r2SCAN+rVV10 predicts that Ge6O11(TeO3) (P21, monoclinic) has a volume per atom of 10.2 Å3/atom.
DFT-r2SCAN gives Ni4GaSi7 (Cm, monoclinic) a volume per atom of 12.8 Å3/atom.